Simulation summary

the second intermediate in the aqueous cleavage of the Si-O bond of Si(NHSiH3)(OSiH3)(OH)-OSiH3 (a cluster model of silicon oxynitride) by HF (3 further explicit waters, etchant at 1 mol/L, associative path; at this point: adduct) was studied in B3LYP-D4/C-PCM, where its Si–O(leaving group) distance equals 1.655 Å, its Si-F bond length (entering group) equals 1.697 Å and its ∠(new ligand–central atom–leaving group) equals 95 deg.
Within DFT-LDA, TiO2 with a rutile-type crystal structure ((100) film at -2% biaxial strain, space group Pnnm, the ideal rutile cell's axes) (remark: not checked against measurements) is found to have a cell parameter a of 4.667 Å, a b-axis lattice constant of 4.460 Å, a c lattice parameter of 2.861 Å and a unit-cell volume per formula unit (V/Z) of 29.78 Å3.
the 180° domain wall on the (21-30) plane in wurtzite CuBr (IDB*, kink density 1 per 2.5 cells, wall displacement via kink migration, ε_xx = ε_yy = +3% with z along the polar axis) was studied in r2SCAN+rVV10 (remark: not checked against measurements), where its E_DW equals 18 mJ/m², its energy barrier for domain-wall motion by one step, per unit area equals 28.7 mJ/m², its zero-barrier field for rigid domain-wall motion at 0 K equals 23 MV/cm and its difference in polarization between the domains on either side of the wall equals 53.6 μC/cm2.
Within scalar-relativistic r2SCAN, a pair of neutral Ne and Pd atoms in vacuum (most stable electronic state found, plus sign indicates excess positive charge on the Pd side) is found to have a dipole moment at R = 1.1 Å of -2.94 D, a dipole moment at R = 1.2 Å of -2.25 D, a dipole moment at R = 1.3 Å of -1.64 D, a dipole moment at R = 1.4 Å of -1.18 D, a dipole moment at R = 1.5 Å of -0.90 D and a dipole moment at R = 1.6 Å of -0.73 D.
the loss of Cl⁻ from ZrOCl2 on gas-phase electron attachment to leave neutral ZrOCl was studied in PBE0-D3(BJ)//ωB97X-D3(BJ) (remark: not checked against measurements), where its thermodynamic threshold (T = 0 K) equals 1.48 eV.
A C atom (bonded to H and 2 N; C-N 1.32 to 1.34 Å) of intact adsorbed 1,2,4-triazole on bare TiN(100) (coverage 0.86 per nm²) was studied in PBEsol ΔSCF on r2SCAN+rVV10 geometries (remark: its lab check passed, but had no case like this; a charge-transfer final state, so the main line may lie higher), where its binding energy E_b of the carbon 1s level with respect to the Fermi energy after calibration to one experimental line equals 286.70 eV.
An O atom (bonded to 1 Ga and 3 Zn; 3.30 Å from the defect) at an O vacancy (charge 0; the missing O was bonded to 2 Ga and 1 Zn; nearest metals Ga at 1.4 Å, Zn at 1.4 Å, Ga at 2.1 Å, Zn at 3.5 Å and Zn at 3.6 Å) in amorphous InGaZnO4 generated with a cooling rate of 3 K/ps was studied in HSE06 on r2SCAN geometries (remark: such values missed their lab check; a learned potential made the glass), where its C_Q(¹⁷O) equals -2.71 MHz.
monoclinic (P21/c) ZrO2 (clamped to the polar phase's (101) plane at +1% biaxial strain, in its own lowest orientation) was studied in r2SCAN meta-GGA (remark: not checked against measurements), where its shortest cell edge in the pseudocubic setting equals 5.069 Å, its middle pseudocubic lattice parameter equals 5.123 Å and its longest pseudocubic lattice parameter equals 5.337 Å.
Within optB88-vdW//rev-vdW-DF2, *MoNI3 + *H → *MoNI2 + *HI over Mo/N-terminated β-phase Mo2N(001) (remark: this method puts whole depositions too far uphill; the program warned about an electronic state) is found to have a reaction energy relative to isolated adsorbed species, without coadsorbate interactions of 1.89 eV.
Within PBE0-D3(BJ)//ωB97X-D3(BJ), the gas-phase dissociative electron attachment e⁻ + SiFClBrI → SiClBrI + F⁻ (remark: not checked against measurements) is found to have a thermodynamic threshold (T = 0 K) of 2.88 eV.
Within PBE0-D3(BJ), gaseous ZrF4(AsH3) is found to have a shortest Zr-F bond in the coordination sphere of the central atom of 1.895 Å, a max. Zr-F bond length (central atom to ligand) of 1.905 Å, a R(Zr-As), central atom-ligand of 3.117 Å, a q(Zr) of the central atom, IAO of 1.89 e and a net atomic charge of the central zirconium atom by Bader partitioning of 2.76 e.
Pd3Be in Cmcm (structure optimized with r2SCAN, axes chosen so that b > c > a) was studied in HSE06 hybrid DFT, where its ρ₀λ product along a (constant mean free path approximation) equals 9.80 ×10⁻¹⁶ Ω m², its ρ₀λ product along b (constant mean free path approximation) equals 12.5 ×10⁻¹⁶ Ω m², its c-axis ρ₀λ figure of merit in the constant-mean-free-path approximation equals 14.5 ×10⁻¹⁶ Ω m² and its product of bulk resistivity and electron mean free path ρ_0λ (constant λ, conductivity averaged over directions) equals 12.0 ×10⁻¹⁶ Ω m².
the wet-etch step in which H3PO4 in water breaks the Ga-Sb bond of the GaSb cluster model Ga(OH)2(H2O)-SbH2 (3 additional explicit H₂O, etchant at 1 mol L⁻¹, path starting with binding of the new group at the metal center) was studied in r2SCAN-D4/SMD//B3LYP-D4 (remark: this method missed its lab check; the change with temperature is unreliable; the metal has fewer neighbors than in many solids, so may react far more easily than its film; the metal may hold too few waters; ωB97M-V's barriers on metals are below measured ones), where its log10 of the per-bond transition state theory rate in s⁻¹ at 80 °C in 1 M etchant equals 1.1 and its log10 of the per-bond transition state theory rate in s⁻¹ at 160 °C in 1 M etchant equals 3.2.
Within transition-state theory on optB88-vdW//r2SCAN+rVV10, the reaction RuO4 → RuO4* (between the inhibitors) at a full inhibitor layer of butanethiol (bound by BuSH → C4H9S* + ½ H2; 5.7 per nm²) on clean ruthenium (0001) surface (1.57 nm² surface unit cell, gas-phase pressure of 10 Pa) (remark: not checked against measurements; each molecule is taken to wait as the bound ion; from a constrained structure, not a true saddle; the adsorbed precursor is ionized, so this holds only at about one per cell; the inhibitors move aside, over an unknown barrier; the top may be a constrained point on the way into the layer; with estimated vibrations) is found to have a log10[k(250 °C)/s⁻¹] for the adsorbed precursor state reacting of -1.3.
Within optB88-vdW//rev-vdW-DF2, CH2C(CH2)NH(ads) → CH2C(CH2)N(ads) + H(ads) on Ni-terminated δ-Ni2Si(100) (axes b < a < c) (remark: not checked against measurements) is found to have a reaction energy relative to isolated adsorbed species, without coadsorbate interactions of 0.20 eV.
a 2-atom Au nanocluster on the clean (10-10) face of wurtzite-type ZnO (lowest total energy among the structures sampled, no cluster-surface reaction) was studied in rev-vdW-DF2 (remark: the same calculation in r2SCAN+rVV10 missed its lab check), where its E_b = [n E_adatom/slab − E_cluster/slab − (n − 1) E_slab]/n equals 0.88 eV, its detachment energy of one atom to an isolated adatom equals 1.75 eV, its formation energy per atom relative to the bulk metal equals 1.02 eV and its mean adsorption energy per atom relative to free atoms (positive = exothermic) equals 2.35 eV.
the aqueous cleavage of the Al-O bond of [Al(OH)3-OSi(OH)3]⁻ (a cluster model of a silicate of Al) by acid hydrolysis with H3O⁺ (3 further explicit waters, etchant at 1 mol/L, hydrolysis) was studied in r2SCAN-D4/SMD//B3LYP-D4 (remark: this method missed its lab check; the metal has fewer neighbors than in many solids, so may react far more easily than its film; the metal may hold too few waters; ωB97M-V's barriers on metals are below measured ones; forms with a further bridge, which can be much lower, were left out), where its ΔG‡(25 °C, largest rise from reactants or any earlier minimum) equals 43.9 kJ mol⁻¹ and its log10 of the per-bond transition state theory rate in s⁻¹ at 25 °C in 1 M etchant equals 5.1.
Within RPBE//rev-vdW-DF2, the reaction AlH2(Cp)* → AlH2* + (Cp)* on Al/Co-terminated CoAl(110) (remark: this method puts whole depositions too far uphill) is found to have a reaction energy relative to isolated adsorbed species, without coadsorbate interactions of 0.17 eV.
Within ωB97M-V//PBE0-D3(BJ), the gas-phase reaction [AlCl2(OMe)]2 → 2 AlCl2(OMe) (remark: not checked against measurements) is found to have a dissociation enthalpy (T = 298 K) of 288.1 kJ mol⁻¹, a free energy change ΔG for the reaction at 298 K, 1 bar of 225 kJ mol⁻¹, a free energy change ΔG for the reaction at 500 K, 1 bar of 179 kJ mol⁻¹ and a free energy change ΔG for the reaction at 700 K, 1 bar of 135 kJ mol⁻¹.
Cl occupying Si sites at the (211) twin boundary of C11b WSi2 (substitutional at the most open Si site, one solute per 0.85 nm²) was studied in r2SCAN meta-GGA (remark: not checked against measurements), where its E_seg relative to a substitutional site in bulk WSi2 (negative if bound) equals -1.93 eV.
BaPd2P2 in P4/mmm (relaxed using the r2SCAN functional) was studied in DFT (PBEsol), where its ρ₀λ product along a (constant mean free path approximation) equals 18.3 ×10⁻¹⁶ Ω m², its c-axis ρ₀λ figure of merit in the constant-mean-free-path approximation equals 36.0 ×10⁻¹⁶ Ω m² and its product of bulk resistivity and electron mean free path ρ_0λ (constant λ, conductivity averaged over directions) equals 21.9 ×10⁻¹⁶ Ω m².
Within HSE06-D3(BJ)//r2SCAN+rVV10, the etch step (*O)3Si(CH3) + HCl(g) → (*O)3SiCl + CH4(g) (HCl replacing CH3) on amorphous SiO2 slab with 4.1 Si-bound CH3 groups per nm² of surface (at the silicon atom originally bound to oxygen at 1.61, 1.64 and 1.66 Å and to carbon at 1.84 Å, with the 1.84 Å bond being cleaved, 1.45 nm² slab model) (remark: r2SCAN+rVV10 missed its lab check on barriers; may include the release of crowding strain; one patch of a glass that a learned potential made; one site of one small amorphous model) is found to have an E_a (from the adsorbed state) of 2.27 eV, a relative TS energy (separated reactants = 0) of 1.87 eV and a reverse barrier from the adsorbed products of 3.10 eV.
A Si atom occupying an Al lattice site (Si(Al)) in Al7BN8 in Cm (ordered alloy, Wyckoff position 4b, coordinated by 4 N at an average distance of 1.88 Å) was studied in HSE06 hybrid DFT (remark: this charge state isn't settled), where its nearest-neighbour distance d_NN of Si (neighbour: N), charge +1 equals 1.70 Å, its displacement of Si from the lattice site in charge state +1 equals 0.12 Å, its nearest-neighbour distance d_NN of Si (neighbour: N), charge -1 equals 1.74 Å and its displacement of Si from the lattice site in charge state -1 equals 0.04 Å.
the gas-phase ion-pair formation e⁻ + SeMe(NHMe) → SeMe⁻ + NHMe⁺ (rearranged) + e⁻ was studied in PBE0-D3(BJ)//ωB97X-D3(BJ) (remark: not checked against measurements), where its thermodynamic threshold (T = 0 K) equals 6.62 eV.
Within PBEsol on r2SCAN+rVV10 geometries, Al-doped rutile TiO2 with 1 Al replacing Ti and 1 interstitial H per 8 formula units ((110) film at a biaxial strain of -2%, lowest-energy atomic arrangement found, space group P1, ideal rutile basis with a ≤ b) (remark: not checked against measurements) is found to have an average Born effective charge of Al along the a axis of 3.54 e, an average Born effective charge of Al along the b axis of 3.51 e, an average dynamical effective charge of aluminum in the c direction of 3.82 e, an average Born effective charge of Ti along the a axis of 5.57 e, an average Born effective charge of Ti along the b axis of 5.80 e and an average dynamical effective charge of titanium in the c direction of 6.82 e.
the reaction Ni(CH2CHCH2)Cp(g) + Si2H6(g) → NiSi2(s) + CpH(g) + CH3CHCH2(g) + 2 H2(g) was studied in ωB97M(2) with measured sublimation enthalpies and rev-vdW-DF2's formation energy of the solid (remark: the same calculation in ωB97M-V missed its lab check), where its ΔH_r at 298 K equals -1.19 eV.
Within HSE06 on r2SCAN geometries, an O atom (bonded to 2 In and 2 Zn; 3.55 Å from the defect) at interstitial H (charge -1; as H on metal; nearest metals Zn at 1.7 Å, Zn at 1.8 Å, Zn at 1.9 Å, In at 3.3 Å and In at 3.3 Å) in amorphous In-Ga-Zn-O (In:Ga:Zn = 5:1:3) (remark: such values missed their lab check; a learned potential made the glass; usually not the lowest form at this charge) is found to have a C_Q(¹⁷O) of 2.38 MHz.
Within RPBE-D3//r2SCAN+rVV10, NF3 adsorbed on unsupported graphene (coverage 0.77 × 10¹⁴ cm⁻², molecular state) (remark: not checked against measurements) is found to have an E_slab+ads − E_slab − E_ads,free of -0.10 eV.
Within r2SCAN ΔSCF, a Pt atom occupying an Al lattice site (Pt(Al)) in sapphire (Al2O3) (charge -3, atom: Pt with 3 O at 1.96 to 2.37 Å and 1 Al at 2.42 Å, part of the defect) (remark: such values missed their lab check, which had only other elements) is found to have a Pt 4f XPS chemical shift vs. Pt on the Al site (q = +1) of -7.96 eV, a Pt 4f initial-state CLS vs. Pt_Al (q = +1) of -8.25 eV and a final-state contribution to the Pt 4f core-level shift relative to Pt on the Al site in charge state +1 of 0.29 eV.
The IDB* configuration of the (10-10) inversion domain boundary in InN in P6_3mc (3% out-of-plane compression, with work against the resulting constant stress counted in the energy, periodic array with 30 Å spacing) was studied in TASK on r2SCAN geometries (remark: not checked against measurements), where its theoretical bandgap of the fault-free crystal equals 0.588 eV.
An H atom (neighbours Zn at 1.71 Å (which has 3 O), In at 2.00 Å (4 O), In at 2.03 Å (4 O); nearest O at 2.69 and 2.70 Å) at an O vacancy holding one H (charge -1; as H on metal; the missing O was bonded to 2 In and 2 Zn; nearest metals Zn at 1.9 Å, In at 2.1 Å, In at 2.1 Å, Zn at 2.5 Å and In at 3.2 Å) in amorphous In-Ga-Zn oxide (In:Ga:Zn = 5:1:6) was studied in LAK on r2SCAN geometries (remark: such values missed their lab check, which had only other elements; a learned potential made the glass; it may ionize in a larger cell; metals trap two of the electrons, and in HSE06 such forms are almost never as stable as charge +1; the sign means little, as η is near 1), where its ²H QCC (C_Q) equals -0.041 MHz and its EFG asymmetry parameter η equals 1.
AlMe2Cl adsorbed on hydroxylated monoclinic HfO2(001), with 7.6 bridging OH per nm² (coverage 0.95 × 10¹⁴ cm⁻², molecular state) was studied in RPA@PBEsol//r2SCAN+rVV10 (remark: not checked against measurements; counts from the monomer, though the vapour can be largely dimers), where its E_slab+ads − E_slab − E_ads,free equals -2.01 eV.